Computed values

formula, space group, system, functional, result
SnGe2O6, C2, "+2.4% biaxial strain in the (001) plane, other dimensions held", DFT (r2SCAN), mean distance to the nearest neighbour 1.770 Å; shortest distance from O to its first shell of neighbours 1.739 Å; longest distance from O to its first shell of neighbours 1.949 Å
MnB2ZrO6, R-3, on the lattice of MgB2ZrO6, DFT (PBE), mean distance to the nearest neighbour 1.533 Å; mean distance from the Mn site to its 6 nearest neighbours 2.176 Å